Simulation summary

LAK predicts that hexagonal CsK₂ (P6₃/mmc) (cell and coordinates from the r²SCAN meta-GGA) has a product ρλ of resistivity and mean free path (constant mean free path, along a) of 38.8 ×10⁻¹⁶ Ω m², a product ρλ of resistivity and mean free path (constant mean free path, along c) of 35.4 ×10⁻¹⁶ Ω m² and a product ρλ of resistivity and mean free path (constant mean free path, from the conductivity's mean over directions) of 37.6 ×10⁻¹⁶ Ω m².
r²SCAN gives D019 ZrNi3 (P63/mmc) (r2SCAN structure) a product ρλ of resistivity and mean free path (constant mean free path, along a) of 50.0 ×10⁻¹⁶ Ω m², a product ρλ of resistivity and mean free path (constant mean free path, along c) of 17.4 ×10⁻¹⁶ Ω m² and a product ρλ of resistivity and mean free path (constant mean free path, from the conductivity's mean over directions) of 30.8 ×10⁻¹⁶ Ω m².
r²SCAN with spin–orbit coupling gives orthorhombic LuRhIn (Pnma) (crystal structure from r2SCAN, cell edges b, a, c in order of increasing length) a product ρλ of resistivity and mean free path (constant mean free path, along a) of 18.5 ×10⁻¹⁶ Ω m², a product ρλ of resistivity and mean free path (constant mean free path, along b) of 11.2 ×10⁻¹⁶ Ω m², a product ρλ of resistivity and mean free path (constant mean free path, along c) of 41.2 ×10⁻¹⁶ Ω m² and a product ρλ of resistivity and mean free path (constant mean free path, from the conductivity's mean over directions) of 17.9 ×10⁻¹⁶ Ω m².
r²SCAN with spin–orbit coupling gives MgCu2-type BaPt₂ (cell and coordinates from the r²SCAN meta-GGA) a product ρλ of resistivity and mean free path (constant mean free path) of 20.4 ×10⁻¹⁶ Ω m².
HSE predicts that tetragonal SrNi₄Sn₂ (I4/mcm) (cell and coordinates from the r²SCAN meta-GGA) has a product ρλ of resistivity and mean free path (constant mean free path, along a) of 19.0 ×10⁻¹⁶ Ω m², a product ρλ of resistivity and mean free path (constant mean free path, along c) of 10.1 ×10⁻¹⁶ Ω m² and a product ρλ of resistivity and mean free path (constant mean free path, from the conductivity's mean over directions) of 14.7 ×10⁻¹⁶ Ω m².
GGA-PBEsol gives orthorhombic Y₃AlC₃ (Pmma) (crystal structure from r2SCAN, cell edges b, a, c in order of increasing length) (remark: without dispersion, so weakly bound layers or chains may lie too far apart) a product ρλ of resistivity and mean free path (constant mean free path, along a) of 21.7 ×10⁻¹⁶ Ω m², a product ρλ of resistivity and mean free path (constant mean free path, along b) of 18.4 ×10⁻¹⁶ Ω m², a product ρλ of resistivity and mean free path (constant mean free path, along c) of 50.7 ×10⁻¹⁶ Ω m² and a product ρλ of resistivity and mean free path (constant mean free path, from the conductivity's mean over directions) of 25.0 ×10⁻¹⁶ Ω m².
LAK gives SnP (I4mm) (r2SCAN structure) a product ρλ of resistivity and mean free path (constant mean free path, along a) of 9.00 ×10⁻¹⁶ Ω m², a product ρλ of resistivity and mean free path (constant mean free path, along c) of 80.6 ×10⁻¹⁶ Ω m² and a product ρλ of resistivity and mean free path (constant mean free path, from the conductivity's mean over directions) of 12.8 ×10⁻¹⁶ Ω m².
HSE predicts that trigonal La₂PBr₂ (P3̄m1) (cell and coordinates from the r²SCAN meta-GGA) (remark: without dispersion, so weakly bound layers or chains may lie too far apart) has a product ρλ of resistivity and mean free path (constant mean free path, along a) of 23.1 ×10⁻¹⁶ Ω m², a product ρλ of resistivity and mean free path (constant mean free path, along c) of 2820 ×10⁻¹⁶ Ω m² and a product ρλ of resistivity and mean free path (constant mean free path, from the conductivity's mean over directions) of 34.5 ×10⁻¹⁶ Ω m².
r²SCAN gives orthorhombic Ti₃B₄ (Immm) (remark: not checked against measurements) a product ρλ of resistivity and mean free path (constant mean free path, along a) of 8.61 ×10⁻¹⁶ Ω m², a product ρλ of resistivity and mean free path (constant mean free path, along b) of 19.5 ×10⁻¹⁶ Ω m², a product ρλ of resistivity and mean free path (constant mean free path, along c) of 21.3 ×10⁻¹⁶ Ω m² and a product ρλ of resistivity and mean free path (constant mean free path, averaged over directions) of 14.0 ×10⁻¹⁶ Ω m².
r²SCAN with spin–orbit coupling predicts that orthorhombic PtBi₂ (Pbca) (crystal structure from r²SCAN, cell edges a, b, c in order of increasing length) (remark: without dispersion, so weakly bound layers or chains may lie too far apart) has a product ρλ of resistivity and mean free path (constant mean free path, along a) of 86.4 ×10⁻¹⁶ Ω m², a product ρλ of resistivity and mean free path (constant mean free path, along b) of 55.2 ×10⁻¹⁶ Ω m², a product ρλ of resistivity and mean free path (constant mean free path, along c) of 86.6 ×10⁻¹⁶ Ω m² and a product ρλ of resistivity and mean free path (constant mean free path, from the conductivity's mean over directions) of 72.7 ×10⁻¹⁶ Ω m².
r²SCAN predicts that B2 AuCd (cell and coordinates from the r²SCAN meta-GGA) (remark: the lattice has imaginary phonons at 295 K in one or more functionals) has a product ρλ of resistivity and mean free path (constant mean free path) of 9.29 ×10⁻¹⁶ Ω m².
HSE predicts that BaOs4Sb12 (Im-3) (r2SCAN structure) has a product ρλ of resistivity and mean free path (constant mean free path) of 38.5 ×10⁻¹⁶ Ω m².
LAK gives hexagonal YMgZn (P6̄2m) (cell and coordinates from the r²SCAN meta-GGA) a product ρλ of resistivity and mean free path (constant mean free path, along a) of 25.5 ×10⁻¹⁶ Ω m², a product ρλ of resistivity and mean free path (constant mean free path, along c) of 9.42 ×10⁻¹⁶ Ω m² and a product ρλ of resistivity and mean free path (constant mean free path, from the conductivity's mean over directions) of 16.2 ×10⁻¹⁶ Ω m².
GGA-PBEsol predicts that Pd13Tl9 (P-3m1) (r2SCAN structure) has a product ρλ of resistivity and mean free path (constant mean free path, along a) of 23.9 ×10⁻¹⁶ Ω m², a product ρλ of resistivity and mean free path (constant mean free path, along c) of 24.4 ×10⁻¹⁶ Ω m² and a product ρλ of resistivity and mean free path (constant mean free path, from the conductivity's mean over directions) of 24.1 ×10⁻¹⁶ Ω m².
r²SCAN predicts that tetragonal Nb₄CoSi (P4/mcc) (cell and coordinates from the r²SCAN meta-GGA) has a product ρλ of resistivity and mean free path (constant mean free path, along a) of 18.3 ×10⁻¹⁶ Ω m², a product ρλ of resistivity and mean free path (constant mean free path, along c) of 13.2 ×10⁻¹⁶ Ω m² and a product ρλ of resistivity and mean free path (constant mean free path, from the conductivity's mean over directions) of 16.3 ×10⁻¹⁶ Ω m².
HSE gives Hg (Im-3m) (r2SCAN structure) (remark: the lattice has imaginary phonons at 295 K in one or more functionals) a product ρλ of resistivity and mean free path (constant mean free path) of 20.1 ×10⁻¹⁶ Ω m².
r²SCAN predicts that tetragonal NiRhP (P4/nmm) (cell and coordinates from the r²SCAN meta-GGA) has a product ρλ of resistivity and mean free path (constant mean free path, along a) of 29.7 ×10⁻¹⁶ Ω m², a product ρλ of resistivity and mean free path (constant mean free path, along c) of 35.0 ×10⁻¹⁶ Ω m² and a product ρλ of resistivity and mean free path (constant mean free path, from the conductivity's mean over directions) of 31.3 ×10⁻¹⁶ Ω m².
GGA-PBEsol predicts that hexagonal Zr₅GaSn₃ (P6₃/mcm) (cell and coordinates from the r²SCAN meta-GGA) has a product ρλ of resistivity and mean free path (constant mean free path, along a) of 37.1 ×10⁻¹⁶ Ω m², a product ρλ of resistivity and mean free path (constant mean free path, along c) of 12.1 ×10⁻¹⁶ Ω m² and a product ρλ of resistivity and mean free path (constant mean free path, from the conductivity's mean over directions) of 22.0 ×10⁻¹⁶ Ω m².
GGA-PBEsol predicts that famatinite-type Cu₃SbSe₄ (cell and coordinates from the r²SCAN meta-GGA) has a product ρλ of resistivity and mean free path (constant mean free path, along a) of 36.8 ×10⁻¹⁶ Ω m², a product ρλ of resistivity and mean free path (constant mean free path, along c) of 55.5 ×10⁻¹⁶ Ω m² and a product ρλ of resistivity and mean free path (constant mean free path, from the conductivity's mean over directions) of 41.5 ×10⁻¹⁶ Ω m².
HSE predicts that hexagonal Hf₂S (P6₃/mmc) (cell and coordinates from the r²SCAN meta-GGA) has a product ρλ of resistivity and mean free path (constant mean free path, along a) of 26.3 ×10⁻¹⁶ Ω m², a product ρλ of resistivity and mean free path (constant mean free path, along c) of 28.8 ×10⁻¹⁶ Ω m² and a product ρλ of resistivity and mean free path (constant mean free path, from the conductivity's mean over directions) of 27.0 ×10⁻¹⁶ Ω m².
GGA-PBEsol gives hexagonal Pt₉Cu₃B₅ (P6̄2m) (cell and coordinates from the r²SCAN meta-GGA) a product ρλ of resistivity and mean free path (constant mean free path, along a) of 61.1 ×10⁻¹⁶ Ω m², a product ρλ of resistivity and mean free path (constant mean free path, along c) of 11.6 ×10⁻¹⁶ Ω m² and a product ρλ of resistivity and mean free path (constant mean free path, from the conductivity's mean over directions) of 25.2 ×10⁻¹⁶ Ω m².
r²SCAN with spin–orbit coupling predicts that hexagonal HfNi₃ (P6₃/mmc) (cell and coordinates from the r²SCAN meta-GGA) has a product ρλ of resistivity and mean free path (constant mean free path, along a) of 54.7 ×10⁻¹⁶ Ω m², a product ρλ of resistivity and mean free path (constant mean free path, along c) of 24.6 ×10⁻¹⁶ Ω m² and a product ρλ of resistivity and mean free path (constant mean free path, from the conductivity's mean over directions) of 38.9 ×10⁻¹⁶ Ω m².
r²SCAN with spin–orbit coupling predicts that tetragonal YAu₂ (I4/mmm) (remark: not checked against measurements) has a product ρλ of resistivity and mean free path (constant mean free path, along a) of 17.2 ×10⁻¹⁶ Ω m², a product ρλ of resistivity and mean free path (constant mean free path, along c) of 14.6 ×10⁻¹⁶ Ω m² and a product ρλ of resistivity and mean free path (constant mean free path, averaged over directions) of 16.2 ×10⁻¹⁶ Ω m².
HSE gives tetragonal Zr₂Ni₂Sn (P4/mbm) (cell and coordinates from the r²SCAN meta-GGA) a product ρλ of resistivity and mean free path (constant mean free path, along a) of 47.1 ×10⁻¹⁶ Ω m², a product ρλ of resistivity and mean free path (constant mean free path, along c) of 8.06 ×10⁻¹⁶ Ω m² and a product ρλ of resistivity and mean free path (constant mean free path, from the conductivity's mean over directions) of 18.0 ×10⁻¹⁶ Ω m².